Calculated properties

amorphous InGaZnO₄ quenched at 270 K/ps, O atom (neighbours Ga at 1.82 Å (which has 3 O), Ga at 1.83 Å (4 O), Zn at 2.02 Å (5 O); 2.79 Å from the defect) at an O vacancy (charge +1; the missing O was bonded to 1 Ga and 2 Zn; nearest metals Ga at 1.6 Å, Zn at 2.0 Å, Zn at 2.4 Å, Ga at 2.7 Å and Ga at 2.7 Å) / LAK on r2SCAN geometries (remark: a learned potential made the glass; this form is never the stable one in HSE06) / net s spin on the atom (in its PAW sphere) 0.007 electrons / net p spin on the atom (in its PAW sphere) 0.044 electrons
TiN(001)/a-HfO₂/TiN(001) (+5.2 O/nm²), O atom (bonded to 1 Mg at 1.91 Å and 2 Hf at 2.00 to 2.04 Å; bonded to the added Mg; 4.2 Å into the amorphous HfO2 from the electrode's outer plane) at Mg on Hf's site (3.1 Å into the amorphous HfO2 from the electrode's outer plane) in a stack / PBEsol ΔSCF on r2SCAN geometries (remark: atoms' shifts narrowly missed their lab check; one small model of the interface; the stack has a lower, rebuilt form; the shift's zero is unsure by a few tenths of an eV) / core-level O 1s binding-energy shift (relative to the mean line 3 to 5.5 Å from the metal in the amorphous HfO2 without the defect) -0.85 eV / initial-state part of the O 1s shift (relative to the mean line 3 to 5.5 Å from the metal in the amorphous HfO2 without the defect) -1.03 eV / final-state (screening) part of the O 1s shift (relative to the mean line 3 to 5.5 Å from the metal in the amorphous HfO2 without the defect) 0.18 eV
a free-standing (0001) film of 2 cation layers cut from wurtzite (P63mc) GaN, 2×2 cell, with 3 × (OH⁻ added on the positive face and H⁺ added on the negative face) per 35 Å² cell / one-shot HSE06 on r2SCAN+rVV10 orbitals and geometries (remark: not checked against measurements; sensitive to the arrangement of H; the k-mesh can miss a band edge) / electron affinity (from the bulk band edge, polarization's positive face) 4.20 eV / electron affinity (from the bulk band edge, polarization's negative face) 1.87 eV
Si_DB (three Si neighbors) in the vicinity of the interface between N-containing SiO₂ and Si(001), 1.4 Å from interface 1 on the Si side / DFT-HSE06 (remark: one site in one model; shallow levels aren't counted) / stable charge with the Fermi level at the VBM of Si 0.00 e / stable charge with the Fermi level at the CBM of Si -1 e
antipolar orthorhombic (Pbca) Hf0.5Zr0.5O2 with Y on 6.25% of the cation sites and Ta on 6.25% of the cation sites, stress-free, one quasi-random Hf14Zr14Y2Ta2O64 cell / DFT (LDA) (remark: not checked against measurements) / shortest edge of the pseudocubic cell 4.978 Å / middle edge of the pseudocubic cell 5.026 Å / longest edge of the pseudocubic cell 5.196 Å
H-capped silicon (100)-(2×1) surface, one H on each atom of the dimers, reaction Si-H* + HfI4 → Si-I* + HfHI3, slab cell with a surface area of 1.18 nm² / r2SCAN+rVV10 (remark: this method missed its lab check on barriers) / activation barrier (from the adsorbed state) 1.01 eV / transition-state energy (relative to the separated reactants) 0.56 eV
Ge, substitutional platinum impurity (Pt_Ge), net spin moment: 0 μB for charge 0, 1 μB for charge -1 / DFT-HSE06 (remark: the spin is unsure; such energies were too low in their lab check) / vertical emission energy if radiative (electron capture at charge 0) 0.20 eV / vertical photoionization energy (electron release from charge -1) 0.46 eV / vertical emission energy if radiative (hole capture at charge -1) 0.34 eV / vertical photoionization energy (hole release from charge 0) 0.59 eV
monoclinic (P21/c) Hf0.5Zr0.5O2 with S on 6.25% of the anion sites, relaxed lattice parameters and positions (zero stress), one Hf₁₆Zr₁₆O₆₀S₄ SQS, no configurational averaging / DFT-PBEsol (remark: not checked against measurements) / calculated band gap (counting any defect levels) 2.18 eV
quartz (SiO₂) [P3₂21], hydrogen in an interstitial position complexed with arsenic incorporated on the silicon sublattice (Hᵢ–As_Si), minimum-energy configuration at every charge state / DD-r2SCAN (remark: the pair may not be bound; not checked against measurements) / relaxation volume (charge -2, Fermi level at the valence band top) 30.1 Å³ / relaxation volume (charge -2, Fermi level at the conduction band bottom) -11.2 Å³ / slope of the formation energy with tensile biaxial strain in the (001) plane (charge -2, Fermi level at the valence band top) -109 meV/% / slope of the formation energy with tensile strain under uniaxial stress along [100] (charge -2, Fermi level at the valence band top, minimum over orientations) -87 meV/% / slope of the formation energy with tensile strain under uniaxial stress along [100] (charge -2, Fermi level at the valence band top, maximum over orientations) -22 meV/%
dissociation of adsorbed Si₂H₆ into adsorbed SiH₃SiH₂ and H on Cl-precovered Rh(111) (4.0 Cl atoms per nm²), lateral cell area: 1.01 nm² / harmonic transition-state theory on optB88-vdW//rev-vdW-DF2 (remark: the same calculation in rev-vdW-DF2 missed its lab check on clean surfaces' barriers; a bond is so stretched that an adsorbate may be little more than its pieces; an adsorbed state may be short-lived; the saddle is mainly another motion than the bond's breaking) / log10 of the backward rate constant in s⁻¹ (300 °C, per site at unit coverages) -10.9
cyclic C(CHCH₂)CHCHCHCHCH adsorbed on the Mo(321) surface / optB88-vdW//rev-vdW-DF2 (remark: the same calculation in rev-vdW-DF2 missed its lab check) / adsorption energy (negative if bound) -3.63 eV / formation energy (against CH4(g) and H2(g)) 5.16 eV
adsorbate-free W(110) surface, ordered monolayer of the alkyne C12H5F17 (R-C≡CH → RCC* + ½ H2, R = 1H,1H,2H,2H-perfluorodecyl), molecules packed at 2.83 per nm², 1 to a cell / rev-vdW-DF2 (remark: this kind of calculation missed its lab check) / monolayer thickness (from the uncoated surface's top atom to the molecules', not counting H) 11.7 Å
amorphous In-Ga-Zn-O (In:Ga:Zn = 2:1:2), O atom (neighbours Zn at 1.97 Å (which has 3 O), Zn at 2.00 Å (4 O), Zn at 2.00 Å (5 O), In at 2.29 Å (5 O); 2.99 Å from the defect) at an O vacancy holding one H (charge +1; as H on metal; the missing O was bonded to 1 In, 1 Ga and 1 Zn; nearest metals Ga at 1.8 Å, Zn at 1.9 Å, In at 2.2 Å, In at 3.5 Å and Ga at 3.5 Å) / r2SCAN ΔSCF (remark: not checked against measurements; a learned potential made the glass; without the cell's charged background, about 0.2 eV higher per unit of positive charge) / core-level O 1s binding-energy shift (relative to its element's mean in the defect-free film) -0.07 eV
clean monoclinic HfO₂(1̄11) slab, C atom (bonded to 3 H and C; 1.8 Å above the adsorbate-free surface's top heavy atom) of intact adsorbed GaEt3, adsorbed at an areal density of 0.76/nm² / HSE06 ΔSCF on r2SCAN+rVV10 geometries (remark: not checked against measurements) / core-level C 1s binding-energy shift (relative to C bonded to 3 H and C in gaseous GaEt3) -0.61 eV
Si-terminated bare CoSi₂(111) surface (outermost trilayer Si-Co-Si), surface Co atom (bonded to 7 Si, and to Co of the adsorbate; 0.7 Å below the adsorbate-free surface's top heavy atom) beside reacted Co(CO)3(NO) (split into C2CoNO3 (on Co and Si) and CO (on Co)), adsorbed at an areal density of 0.91/nm² / r2SCAN on r2SCAN+rVV10 geometries (remark: other products may be lower) / Bader charge of Co (ground state) -1.27 e / Bader charge of Co (with the core hole, counting its charge) -0.94 e
MgO in the rock-salt structure with Ba occupying 1 of the 16 Mg sites in the cell, stress-free, space group Im-3m / DD-PBE0 on r2SCAN+rVV10 geometries (remark: not checked against measurements) / calculated band gap 6.83 eV